Relaxed structures from a DFT study of these cases:
- an Al dangling bond (backed by three N) with Ge in place of the Al near the interface of Si3N4 on the polar faces of Al0.25Ga0.75N
- an Al dangling bond (backed by three N) near the interface of Si3N4 on the polar faces of Al0.25Ga0.75N

They can include metastable forms and reference structures, such as a clean host or a free molecule. Learned potentials proposed many of the starting structures, and made any amorphous part.

A periodic cell (Al19Ga55GeH20N146Si50, charge +1, net moment 1 μB), relaxed in r2SCAN:
291
Lattice="11.4786 0 0 -0.4415 11.4701 0 -0.3003 -0.2072 23.7841" pbc="T T T"
H 7.269 10.323 0.018
N 10.195 1.202 0.474
N 0.041 6.632 0.537
N 9.173 4.409 0.678
N 6.989 1.982 0.783
N 3.831 2.717 0.832
N 0.748 3.523 0.836
N 6.087 5.028 0.762
N 2.125 8.901 0.836
N 10.561 9.683 0.816
N 4.303 11.083 0.775
N 1.635 0.419 0.948
N 3.1 5.807 0.947
N 8.302 7.372 0.916
N 5.243 8.045 0.906
N 7.466 10.425 1.003
Ga 8.74 2.499 1.236
Ga 10.138 7.859 1.324
Al 9.248 10.97 1.307
Ga 6.535 0.28 1.42
Ga 3.359 0.896 1.433
Al 0.402 1.681 1.351
Ga 5.687 3.191 1.393
Ga 10.95 4.875 1.394
Ga 7.833 5.573 1.438
Al 4.763 6.272 1.443
Ga 1.789 7.052 1.367
Al 0.838 10.189 1.407
Ga 2.577 4.098 1.451
Ga 6.986 8.634 1.537
Ga 3.901 9.333 1.49
N 9.227 10.939 3.229
N 0.356 1.757 3.271
N 8.789 2.517 3.25
N 10.964 4.848 3.309
N 10.102 7.845 3.288
N 0.86 10.078 3.321
N 6.527 0.209 3.371
N 3.491 0.957 3.382
N 5.662 3.323 3.355
N 2.576 4.058 3.402
N 7.825 5.549 3.365
N 4.825 6.332 3.368
N 1.735 7.115 3.369
N 6.948 8.616 3.448
N 3.897 9.323 3.418
Ga 1.684 0.446 3.907
Ga 10.095 1.243 3.933
Ga 6.997 2.016 3.924
Ga 9.201 4.288 3.943
Al 3.043 5.832 3.913
Ga 10.546 9.651 3.922
Ga 3.903 2.756 3.98
Ga 0.804 3.522 3.956
Al 6.087 5.059 3.967
Ga -0.033 6.613 3.982
Ga 8.332 7.345 3.968
Al 5.216 8.081 4.007
Al 2.137 8.859 3.989
Ga 7.455 10.436 3.962
Ga 4.344 11.145 4.027
N 3 5.847 5.845
N 1.696 0.462 5.89
N 10.097 1.229 5.894
N 6.991 1.96 5.903
N 3.898 2.752 5.929
N 0.777 3.548 5.919
N 9.252 4.301 5.9
N 6.107 5.045 5.856
N -0.03 6.562 5.939
N 8.337 7.362 5.909
N 5.192 8.133 5.891
N 2.164 8.856 5.896
N 10.537 9.655 5.881
N 7.424 10.458 5.921
N 4.37 11.132 5.985
Al 6.549 0.215 6.525
Ga 0.386 1.74 6.532
Ga 8.763 2.501 6.506
Ga 5.672 3.262 6.525
Ga 2.575 4.056 6.507
Al 10.982 4.807 6.509
Ga 7.874 5.56 6.488
Ga 4.776 6.323 6.508
Al 1.722 7.098 6.482
Ga 10.113 7.876 6.522
Ga 6.978 8.645 6.495
Al 3.894 9.368 6.517
Ga 0.832 10.146 6.539
Ga 9.211 10.917 6.535
Ga 3.456 0.966 6.552
N 6.538 0.217 8.435
N 10.992 4.795 8.414
N 7.83 5.555 8.429
N 1.729 7.1 8.377
N 6.948 8.629 8.445
N 3.923 9.333 8.411
N 3.42 1.004 8.529
N 0.419 1.706 8.521
N 8.767 2.5 8.464
N 5.636 3.285 8.49
N 2.616 4.009 8.481
N 4.831 6.318 8.473
N 10.109 7.914 8.471
N 0.847 10.198 8.527
N 9.216 10.92 8.502
Ga 9.199 4.317 9.02
Al 6.11 5.035 9.043
Ga -0.034 6.609 9.015
Ga 8.316 7.362 9.006
Al 5.224 8.093 9.022
Al 1.714 0.462 9.137
Ga 10.101 1.237 9.083
Ga 6.982 1.998 9.084
Al 3.905 2.759 9.095
Ga 0.844 3.522 9.078
Ga 3.026 5.821 9.078
Ga 2.157 8.86 9.104
Ga 7.428 10.409 9.077
Ga 4.31 11.135 9.057
Ga 10.561 9.691 9.184
N 9.198 4.314 10.947
N 6.132 5.002 10.94
N -0.011 6.642 10.941
N 8.345 7.382 10.917
N 5.21 8.093 10.912
N 3.911 2.763 11
N 2.967 5.842 11.03
N 7.434 10.417 11.044
N 4.256 11.055 11.004
N 1.673 0.467 11.111
N 10.101 1.295 11.082
N 7.054 1.979 11.061
N 0.827 3.5 11.12
N 2.178 8.811 11.078
N 10.561 9.754 11.215
Ga 10.95 4.889 11.527
Ga 6.466 0.17 11.589
Al 8.779 2.597 11.584
Ga 5.683 3.233 11.631
Ga 7.858 5.627 11.582
Ga 4.789 6.279 11.553
Ga 10.095 7.894 11.6
Ga 6.982 8.595 11.559
Al 3.929 9.27 11.609
Ga 3.504 0.978 11.724
Ge 0.374 1.736 11.724
Al 1.674 7.07 11.675
Ga 2.643 4.07 11.785
Ga 9.125 10.99 11.781
Ga 0.933 10.076 11.894
H 3.664 1.115 13.296
N 6.094 0.023 13.419
N 8.968 2.941 13.384
N 10.795 5.203 13.449
N 5.01 6.115 13.449
N 6.98 8.285 13.445
N 8.076 5.769 13.495
N 1.394 7.151 13.543
N 9.992 7.818 13.491
N 4.055 8.698 13.554
N 5.58 3.143 13.726
N 2.959 4.283 13.651
N 9.03 -0.009 13.801
N 1.565 9.826 13.813
H 6.551 3.399 13.946
H -0.014 4.533 13.866
Si 9.151 4.569 13.936
Si 8.394 7.418 14.008
Si 5.488 7.624 14.043
H 4.255 9.63 13.956
Si -0.213 6.845 14.118
Si 4.562 4.663 14.213
H 0.476 2.613 14.338
Si 2.384 8.339 14.319
H 9.317 10.962 14.369
Si 5.618 1.351 14.462
Si 6.956 11.18 14.482
Si 8.839 1.723 14.57
N 0.554 3.393 14.986
N 7.269 1.385 15.147
Si 2.178 3.909 15.115
Si 0.886 10.6 15.107
N 1.503 0.815 15.327
N 10.663 10.64 15.535
N 9.201 4.315 15.601
N 3.365 2.74 15.694
N 8.462 7.859 15.712
N 4.655 0.468 15.761
N 10.106 1.836 15.753
N 5.684 7.658 15.752
N 6.585 10.178 15.784
N 4.705 4.837 15.941
N -0.386 6.793 15.865
Si 10.618 3.458 16.027
N 2.8 8.05 16.005
Si -0.111 0.798 16.147
Si 3.01 1.179 16.122
H 9.033 5.102 16.215
N 1.946 5.26 16.234
Si 7.032 8.589 16.298
Si 4.367 7.929 16.748
N 1.29 10.043 16.745
Si 4.532 3.344 16.836
Si 9.802 7.583 16.752
Si 5.266 10.867 16.78
H 6.432 2.081 16.936
Si 0.499 5.755 17.005
Si 3.438 5.397 17.052
Si -0.366 10.193 17.158
N 4.24 9.578 17.379
N 11.079 4.207 17.463
Si 2.507 9.171 17.454
N 5.69 2.369 17.579
H 6.811 6.043 17.688
N 2.571 1.355 17.766
N 10.302 8.911 17.795
N -0.15 0.312 17.861
N 9.397 6.428 17.939
N 4.049 6.703 17.949
N 6.846 0.123 18.029
N 3.48 4.003 18.043
N 7.079 8.768 18.007
H 2.05 0.605 18.193
N 0.605 6.747 18.439
H 8.718 2.142 18.555
Si 7.925 5.989 18.648
Si 7.365 10.362 18.737
Si 2.662 2.729 18.785
Si 10.059 3.885 18.907
Si 5.903 1.278 19.012
N 9.644 2.204 18.97
N 8.353 4.425 19.194
Si 10.566 6.51 19.225
N 2.1 8.851 19.184
Si 10.356 0.683 19.281
N 8.974 10.67 19.357
Si 10.105 9.294 19.501
Si 6.498 8.124 19.574
Si 4.271 6.277 19.676
N 4.972 -0.069 19.807
N 1.297 3.025 19.822
Si 1.603 7.268 19.793
N 10.93 4.975 19.928
N 3.818 2.293 19.956
N 5.42 4.901 20.011
N 2.562 5.859 20.125
N 7.495 6.859 20.099
N 4.889 7.923 20.122
N 6.398 2.475 20.23
N 9.896 7.768 20.17
N 6.636 9.753 20.174
Si 7.107 4.044 20.294
N 2.136 0.32 20.355
Si 1.713 10.064 20.435
Si 1.125 4.652 20.469
N -0.033 9.888 20.452
Si 3.769 0.738 20.648
Si 4.889 3.369 20.605
Si 4.777 9.735 20.658
Si 1.122 1.595 20.908
N 10.983 0.934 20.997
H -0.393 10.7 20.971
Si 8.691 7.371 21.324
N 0.703 7.368 21.411
H 0.161 8.232 21.371
N 3.132 9.878 21.529
Si 7.257 10.093 21.773
N 8.364 0.283 22.011
N 7.343 4.323 22.032
N 0.773 4.828 22.182
N 9.545 6.028 22.214
N 8.204 8.745 22.176
H 7.557 0.831 22.335
N 4.066 0.943 22.326
N 4.5 3.648 22.26
N 5.526 10.147 22.262
Si 9.802 1.257 22.373
N 1.663 2.294 22.394
N 10.104 3.036 22.376
H 5.464 6.142 22.388
Si -0.164 6.242 22.499
Si 8.954 4.405 22.686
Si 5.758 4.752 22.791
Si 4.045 10.829 22.809
Si 3.418 2.413 22.895
Si 0.366 3.35 22.896
H 1.9 8.675 23.598
H 10.209 9.453 23.575
H 7.944 7.325 23.689
H 4.973 7.898 23.669

A periodic cell (Al19Ga55GeH20N146Si50), relaxed in r2SCAN:
291
Lattice="11.4786 0 0 -0.4415 11.4701 0 -0.3003 -0.2072 23.7841" pbc="T T T"
H 7.273 10.322 0.015
N 10.196 1.202 0.471
N 0.042 6.633 0.535
N 9.173 4.409 0.676
N 6.99 1.982 0.777
N 3.832 2.717 0.83
N 0.749 3.523 0.834
N 6.089 5.028 0.762
N 2.126 8.9 0.834
N 10.562 9.683 0.814
N 4.304 11.082 0.773
N 1.636 0.419 0.938
N 3.102 5.808 0.938
N 8.303 7.373 0.914
N 5.244 8.045 0.904
N 7.468 10.425 1
Ga 8.741 2.499 1.238
Al 0.404 1.68 1.349
Ga 10.14 7.86 1.326
Al 9.249 10.97 1.308
Ga 6.536 0.28 1.42
Ga 3.359 0.896 1.433
Ga 5.688 3.19 1.393
Ga 10.951 4.874 1.395
Ga 7.835 5.574 1.44
Al 4.763 6.271 1.444
Ga 1.791 7.051 1.368
Al 0.839 10.19 1.406
Ga 2.579 4.1 1.451
Ga 6.987 8.635 1.538
Ga 3.901 9.333 1.49
N 8.79 2.517 3.246
N 9.228 10.939 3.226
N 0.359 1.757 3.265
N 10.965 4.848 3.306
N 10.104 7.845 3.286
N 0.861 10.078 3.317
N 6.528 0.209 3.368
N 3.492 0.957 3.378
N 5.663 3.323 3.352
N 2.577 4.059 3.398
N 7.825 5.549 3.363
N 4.825 6.331 3.366
N 1.737 7.115 3.366
N 6.949 8.616 3.446
N 3.897 9.323 3.416
Ga 1.685 0.447 3.914
Ga 10.098 1.244 3.936
Ga 6.999 2.016 3.929
Ga 9.202 4.288 3.947
Al 3.043 5.831 3.92
Ga 10.548 9.652 3.926
Ga 3.903 2.756 3.983
Ga 0.806 3.521 3.96
Al 6.088 5.059 3.969
Ga -0.032 6.612 3.986
Ga 8.333 7.345 3.971
Al 5.217 8.081 4.009
Al 2.137 8.859 3.992
Ga 7.457 10.437 3.966
Ga 4.344 11.147 4.03
N 3 5.847 5.845
N 1.695 0.462 5.886
N 10.098 1.23 5.887
N 6.991 1.96 5.9
N 3.897 2.752 5.926
N 0.777 3.547 5.913
N 9.254 4.301 5.897
N 6.108 5.045 5.854
N -0.029 6.561 5.937
N 8.338 7.362 5.908
N 5.193 8.132 5.889
N 2.165 8.856 5.894
N 10.537 9.655 5.879
N 7.425 10.459 5.918
N 4.37 11.133 5.982
Al 6.549 0.216 6.529
Ga 8.766 2.499 6.515
Ga 5.671 3.261 6.531
Ga 2.571 4.053 6.519
Al 10.984 4.804 6.518
Ga 7.876 5.559 6.493
Ga 4.776 6.322 6.514
Al 1.722 7.098 6.488
Ga 10.115 7.877 6.528
Ga 6.979 8.646 6.501
Al 3.894 9.368 6.521
Ga 0.833 10.15 6.549
Ga 9.214 10.922 6.544
Ga 3.452 0.967 6.562
Ga 0.386 1.74 6.55
N 6.538 0.218 8.433
N 10.994 4.792 8.412
N 7.83 5.555 8.429
N 1.728 7.1 8.378
N 6.948 8.629 8.445
N 3.924 9.332 8.411
N 3.42 1.005 8.527
N 0.422 1.704 8.513
N 8.768 2.5 8.459
N 5.636 3.285 8.489
N 2.614 4.008 8.479
N 4.83 6.318 8.473
N 10.109 7.913 8.47
N 0.848 10.2 8.525
N 9.219 10.923 8.498
Ga 9.204 4.313 9.026
Al 6.11 5.035 9.047
Ga -0.036 6.602 9.022
Ga 8.318 7.362 9.011
Al 5.224 8.094 9.026
Ga 10.114 1.243 9.127
Ga 6.988 1.999 9.089
Al 3.901 2.76 9.1
Ga 0.842 3.508 9.13
Ga 3.022 5.816 9.085
Ga 2.155 8.862 9.11
Ga 7.433 10.413 9.08
Ga 4.308 11.138 9.061
Al 1.708 0.469 9.177
Ga 10.562 9.695 9.188
N 6.131 5.004 10.94
N -0.015 6.645 10.946
N 8.345 7.383 10.92
N 5.213 8.09 10.913
N 3.907 2.767 11.001
N 9.196 4.315 10.951
N 2.968 5.845 11.033
N 7.435 10.413 11.043
N 4.264 11.051 11.003
N 1.692 0.457 11.106
N 10.088 1.3 11.073
N 7.045 1.98 11.062
N 0.825 3.505 11.113
N 2.182 8.807 11.078
N 10.562 9.753 11.209
Ga 10.968 4.87 11.522
Ga 6.469 0.167 11.585
Al 8.789 2.584 11.58
Ga 5.675 3.232 11.628
Ga 7.862 5.623 11.58
Ga 4.786 6.275 11.552
Ga 10.099 7.9 11.599
Ga 6.985 8.598 11.56
Al 3.93 9.269 11.605
Ga 3.487 0.973 11.71
Al 1.672 7.071 11.673
Ga 2.608 4.061 11.777
Ga 9.135 11.021 11.756
Ga 0.944 10.111 11.869
Ge 0.367 1.722 12.001
H 3.76 1.139 13.293
N 6.089 -0.001 13.414
N 8.937 2.947 13.386
N 6.978 8.284 13.448
N 10.791 5.201 13.45
N 8.072 5.773 13.496
N 5.006 6.112 13.45
N 1.393 7.15 13.545
N 9.991 7.819 13.493
N 4.055 8.694 13.555
N 5.573 3.144 13.72
N 2.95 4.278 13.652
N 9.016 -0.003 13.803
N 1.571 9.829 13.814
H 6.544 3.39 13.944
H -0.019 4.535 13.869
Si 9.144 4.568 13.933
H 4.258 9.628 13.949
Si 8.393 7.418 14.004
Si 5.487 7.62 14.04
Si -0.216 6.842 14.113
Si 4.554 4.657 14.206
H 0.447 2.655 14.284
Si 2.381 8.341 14.314
Si 5.583 1.336 14.431
H 9.311 10.969 14.358
Si 6.949 11.182 14.481
Si 8.824 1.722 14.565
N 0.547 3.385 15
N 7.244 1.384 15.137
Si 2.17 3.899 15.114
Si 0.888 10.601 15.105
N 1.509 0.809 15.354
N 10.662 10.643 15.531
N 9.198 4.321 15.601
N 3.363 2.736 15.7
N 8.461 7.859 15.712
N 4.645 0.458 15.762
N 10.087 1.835 15.761
N 5.684 7.654 15.753
N 6.582 10.177 15.786
N 4.704 4.834 15.939
N -0.386 6.793 15.866
Si 10.61 3.456 16.024
N 2.801 8.047 16.005
Si -0.112 0.806 16.131
Si 3.01 1.175 16.132
H 9.041 5.115 16.208
N 1.945 5.253 16.241
Si 7.031 8.589 16.293
Si 9.802 7.585 16.747
Si 4.365 7.928 16.746
N 1.282 10.031 16.748
Si 4.532 3.342 16.832
Si 5.261 10.864 16.774
H 6.416 2.062 16.917
Si 3.439 5.393 17.049
Si 0.496 5.751 17.002
Si -0.37 10.199 17.152
Si 2.504 9.167 17.449
N 4.24 9.575 17.384
N 11.07 4.207 17.465
N 5.69 2.363 17.574
H 6.807 6.046 17.689
N 2.58 1.351 17.78
N 10.298 8.915 17.793
N -0.153 0.317 17.857
N 9.395 6.433 17.939
N 4.05 6.7 17.949
N 6.848 0.121 18.028
N 3.487 4.002 18.048
N 7.08 8.767 18.006
H 2.03 0.613 18.191
N 0.603 6.745 18.439
H 8.737 2.138 18.508
Si 7.924 5.991 18.646
Si 7.367 10.36 18.733
Si 2.663 2.731 18.786
Si 10.057 3.885 18.904
Si 5.911 1.278 19.005
N 9.637 2.205 18.977
N 8.35 4.427 19.192
Si 10.564 6.511 19.223
N 2.102 8.849 19.186
Si 10.355 0.684 19.275
N 8.973 10.67 19.359
Si 10.106 9.295 19.496
Si 6.497 8.124 19.571
Si 4.27 6.278 19.672
N 4.974 -0.062 19.807
N 1.29 3.026 19.819
Si 1.602 7.267 19.791
N 10.925 4.976 19.93
N 3.804 2.303 19.974
N 5.42 4.904 20.014
N 2.561 5.859 20.127
N 7.495 6.861 20.099
N 4.889 7.923 20.122
N 6.394 2.478 20.226
N 9.897 7.769 20.17
N 6.635 9.754 20.172
Si 7.106 4.045 20.291
N 2.137 0.319 20.361
Si 1.713 10.063 20.433
Si 1.12 4.653 20.466
N -0.032 9.889 20.452
Si 3.769 0.743 20.647
Si 4.888 3.372 20.605
Si 4.778 9.738 20.655
Si 1.122 1.596 20.905
N 10.982 0.936 20.995
H -0.392 10.702 20.968
Si 8.692 7.373 21.321
N 0.703 7.369 21.413
H 0.162 8.233 21.372
N 3.134 9.878 21.528
Si 7.257 10.094 21.77
N 8.364 0.283 22.012
N 7.345 4.322 22.031
N 0.771 4.829 22.18
N 9.544 6.03 22.214
N 8.204 8.747 22.174
N 4.068 0.943 22.327
N 4.504 3.649 22.263
N 5.527 10.148 22.259
H 7.56 0.827 22.35
Si 9.803 1.257 22.371
N 1.664 2.297 22.392
N 10.105 3.037 22.375
H 5.469 6.142 22.389
Si -0.164 6.243 22.499
Si 8.955 4.405 22.685
Si 5.761 4.752 22.793
Si 4.046 10.829 22.808
Si 3.42 2.414 22.893
Si 0.367 3.351 22.894
H 1.901 8.674 23.596
H 10.21 9.452 23.573
H 7.946 7.325 23.687
H 4.973 7.897 23.667

A periodic cell (Al19Ga55GeH20N146Si50, charge -2), relaxed in r2SCAN:
291
Lattice="11.4786 0 0 -0.4415 11.4701 0 -0.3003 -0.2072 23.7841" pbc="T T T"
H 7.266 10.323 0.014
N 10.202 1.19 0.463
N 0.049 6.637 0.517
N 9.168 4.41 0.665
N 6.979 1.982 0.762
N 3.823 2.716 0.825
N 0.746 3.518 0.827
N 6.086 5.027 0.761
N 2.121 8.901 0.836
N 10.56 9.684 0.818
N 4.3 11.078 0.769
N 1.637 0.416 0.934
N 3.102 5.806 0.93
N 8.299 7.376 0.909
N 5.239 8.042 0.904
N 7.463 10.425 0.999
Al 0.399 1.675 1.348
Ga 8.734 2.491 1.253
Ga 10.143 7.855 1.329
Al 9.247 10.973 1.314
Ga 6.535 0.286 1.429
Ga 3.356 0.895 1.441
Ga 5.684 3.186 1.401
Ga 10.943 4.875 1.399
Ga 7.838 5.575 1.444
Al 4.761 6.269 1.45
Ga 1.789 7.049 1.371
Al 0.835 10.19 1.413
Ga 2.571 4.101 1.454
Ga 6.983 8.635 1.543
Ga 3.897 9.331 1.495
N 9.225 10.94 3.229
N 0.358 1.755 3.264
N 8.778 2.522 3.259
N 10.962 4.845 3.312
N 10.102 7.845 3.29
N 0.863 10.077 3.321
N 6.524 0.211 3.373
N 3.491 0.958 3.383
N 5.657 3.326 3.356
N 2.573 4.061 3.401
N 7.819 5.553 3.365
N 4.821 6.331 3.37
N 1.739 7.114 3.368
N 6.941 8.619 3.449
N 3.895 9.323 3.42
Ga 1.682 0.447 3.922
Ga 10.091 1.249 3.937
Ga 6.996 2.019 3.947
Al 3.039 5.831 3.93
Ga 10.544 9.652 3.933
Ga 3.899 2.758 3.992
Ga 0.799 3.518 3.968
Ga 9.198 4.29 3.959
Al 6.087 5.059 3.976
Ga -0.035 6.608 3.988
Ga 8.332 7.348 3.978
Al 5.214 8.082 4.015
Al 2.136 8.858 3.997
Ga 7.458 10.441 3.975
Ga 4.343 11.148 4.038
N 1.7 0.464 5.895
N 10.101 1.231 5.893
N 6.986 1.961 5.919
N 3.897 2.754 5.937
N 0.778 3.547 5.926
N 9.255 4.306 5.914
N 6.107 5.047 5.863
N 3.001 5.847 5.854
N -0.024 6.559 5.943
N 8.334 7.364 5.916
N 5.191 8.135 5.895
N 2.168 8.855 5.9
N 10.542 9.655 5.889
N 7.423 10.462 5.931
N 4.37 11.132 5.993
Al 6.548 0.217 6.54
Ga 8.768 2.5 6.521
Ga 5.671 3.264 6.543
Ga 2.569 4.054 6.53
Al 10.986 4.806 6.526
Ga 7.877 5.562 6.504
Ga 4.776 6.325 6.521
Al 1.723 7.099 6.493
Ga 10.116 7.875 6.531
Ga 6.98 8.649 6.508
Al 3.894 9.369 6.527
Ga 9.217 10.924 6.55
Ga 3.453 0.969 6.573
Ga 0.386 1.739 6.559
Ga 0.835 10.153 6.559
N 6.538 0.221 8.446
N 10.997 4.794 8.425
N 7.827 5.558 8.444
N 1.731 7.103 8.386
N 3.926 9.335 8.421
N 3.422 1.012 8.546
N 0.426 1.704 8.53
N 8.769 2.502 8.472
N 5.633 3.292 8.507
N 2.618 4.011 8.496
N 4.831 6.325 8.485
N 10.11 7.912 8.476
N 6.948 8.632 8.457
N 0.858 10.207 8.54
N 9.222 10.926 8.508
Ga 9.204 4.315 9.03
Ga -0.036 6.606 9.026
Ga 8.32 7.365 9.016
Al 5.228 8.099 9.035
Ga 10.117 1.245 9.136
Ga 6.99 2.003 9.096
Al 3.904 2.765 9.111
Ga 0.842 3.508 9.137
Al 6.11 5.041 9.055
Ga 3.024 5.82 9.091
Ga 2.156 8.865 9.118
Ga 7.439 10.415 9.085
Ga 4.312 11.141 9.066
Al 1.711 0.476 9.192
Ga 10.567 9.695 9.191
N 6.134 5.015 10.948
N 8.35 7.385 10.93
N 5.218 8.098 10.925
N 3.915 2.774 11.02
N 9.198 4.318 10.962
N 2.97 5.849 11.043
N -0.009 6.646 10.955
N 4.268 11.055 11.017
N 1.706 0.471 11.136
N 10.093 1.305 11.087
N 7.049 1.982 11.075
N 0.828 3.509 11.124
N 2.192 8.808 11.092
N 7.447 10.415 11.05
N 10.575 9.756 11.218
Ga 10.971 4.874 11.522
Ga 6.483 0.163 11.589
Al 8.791 2.585 11.586
Ga 5.689 3.247 11.639
Ga 7.866 5.628 11.581
Ga 4.788 6.283 11.554
Ga 10.106 7.909 11.598
Ga 6.994 8.605 11.565
Al 3.935 9.273 11.616
Ga 3.508 0.982 11.699
Al 1.675 7.075 11.678
Ga 2.606 4.067 11.78
Ga 9.15 11.019 11.768
Ga 0.947 10.115 11.877
Ge 0.362 1.733 12.02
H 3.944 1.204 13.348
N 6.083 -0.046 13.412
N 8.93 2.95 13.397
N 10.79 5.202 13.457
N 8.072 5.776 13.505
N 4.998 6.12 13.456
N 9.993 7.817 13.498
N 6.979 8.282 13.456
N 1.396 7.15 13.555
N 4.059 8.692 13.569
N 5.575 3.174 13.709
N 2.949 4.276 13.658
N 8.994 0.014 13.838
N 1.592 9.828 13.831
H -0.018 4.537 13.871
Si 9.142 4.57 13.936
H 6.543 3.397 13.959
Si 8.396 7.419 14.006
Si 5.489 7.622 14.044
H 4.263 9.63 13.956
Si -0.215 6.842 14.114
Si 4.558 4.658 14.199
H 0.439 2.659 14.274
Si 2.387 8.339 14.323
Si 5.487 1.308 14.369
H 9.293 10.981 14.374
Si 6.928 11.199 14.496
Si 8.788 1.727 14.575
N 0.545 3.377 15.005
N 7.192 1.396 15.118
Si 2.169 3.891 15.114
Si 0.892 10.597 15.109
N 1.503 0.806 15.351
N 10.665 10.634 15.528
N 9.195 4.324 15.607
N 3.361 2.723 15.699
N 8.463 7.863 15.716
N 4.618 0.426 15.768
N 10.07 1.835 15.765
N 5.686 7.65 15.759
N 6.571 10.177 15.794
N 4.704 4.827 15.936
N -0.385 6.792 15.868
Si 10.606 3.451 16.023
N 2.802 8.039 16.015
Si -0.124 0.802 16.117
Si 3.002 1.163 16.137
H 9.051 5.122 16.211
N 1.947 5.245 16.244
Si 7.03 8.592 16.294
Si 9.805 7.586 16.748
Si 4.535 3.332 16.821
Si 4.368 7.921 16.753
N 1.286 10.035 16.756
Si 5.249 10.858 16.776
H 6.393 2.031 16.885
Si 3.444 5.385 17.047
Si 0.496 5.746 17
Si -0.368 10.201 17.151
N 4.242 9.563 17.398
N 11.069 4.206 17.461
Si 2.505 9.162 17.452
N 5.688 2.348 17.56
H 6.813 6.045 17.682
N -0.158 0.318 17.843
N 2.57 1.35 17.781
N 10.304 8.915 17.793
N 9.398 6.434 17.939
N 4.054 6.69 17.949
N 6.848 0.117 18.027
N 3.494 3.994 18.041
N 7.083 8.764 18.007
H 2.017 0.616 18.195
N 0.606 6.74 18.435
H 8.736 2.141 18.478
Si 7.926 5.992 18.643
Si 7.367 10.359 18.732
Si 2.666 2.73 18.783
Si 10.055 3.884 18.899
Si 5.911 1.276 18.998
N 9.63 2.205 18.957
N 8.349 4.427 19.187
Si 10.568 6.51 19.224
N 2.102 8.843 19.184
Si 10.357 0.69 19.264
N 8.974 10.672 19.349
Si 10.106 9.297 19.495
Si 6.5 8.124 19.572
Si 4.273 6.273 19.672
N 4.975 -0.063 19.801
N 1.294 3.028 19.806
Si 1.605 7.261 19.787
N 10.926 4.973 19.922
N 3.808 2.299 19.967
N 5.421 4.9 20.004
N 2.565 5.854 20.12
N 7.496 6.858 20.096
N 4.892 7.919 20.121
N 6.395 2.478 20.215
N 9.896 7.77 20.165
N 6.636 9.753 20.17
Si 7.106 4.045 20.289
N 2.14 0.315 20.352
N -0.031 9.889 20.446
Si 1.715 10.06 20.43
Si 1.12 4.647 20.466
Si 3.771 0.739 20.645
Si 4.889 3.369 20.603
Si 4.779 9.739 20.654
Si 1.121 1.595 20.891
N 10.988 0.938 20.959
H -0.388 10.711 20.952
Si 8.695 7.369 21.322
N 0.707 7.36 21.393
H 0.168 8.226 21.361
N 3.135 9.877 21.521
Si 7.258 10.097 21.771
N 8.367 0.279 22.005
N 7.343 4.32 22.022
N 0.769 4.822 22.173
N 9.545 6.024 22.2
N 8.201 8.745 22.161
N 4.068 0.941 22.321
N 4.503 3.645 22.256
N 5.524 10.149 22.252
H 7.571 0.828 22.354
Si 9.826 1.234 22.385
N 1.665 2.295 22.375
N 10.105 3.028 22.364
H 5.465 6.129 22.378
Si -0.161 6.242 22.498
Si 8.954 4.397 22.683
Si 5.761 4.744 22.798
Si 4.045 10.828 22.811
Si 3.415 2.411 22.893
Si 0.36 3.34 22.891
H 1.895 8.676 23.598
H 10.219 9.464 23.576
H 7.938 7.327 23.683
H 4.967 7.892 23.667
